First-principles data

At the PBEsol ΔSCF on r2SCAN+rVV10 geometries level, a C atom (in C12H33HfN4; bonded to 2 H, N and C; C-N 1.48 Å, C-C 1.52 Å) of reacted Hf(NEtMe)4 (turned into C12H33HfN4 (with H from the slab, on O)) on a-SiO$_{2}$ functionalized with OH at 4.1 groups/nm² (areal coverage of 0.69 per square nanometer) (remark: its lab check passed, but had no case like this; one small patch, and a learned potential made the glass; the surface is metastable, as it has a lower form; other products may be lower) shows a C 1s core-electron binding energy (CEBE) from the adsorbate-free substrate's vacuum level on a scale anchored to one measured line of 290.81 eV.